First-principles data

| Crystal | Space group | Method | Theoretical VBM–CBM gap [eV] |
|---|---|---|---|
| MgCd3STe3 | R3m | HSE06 | 1.34 |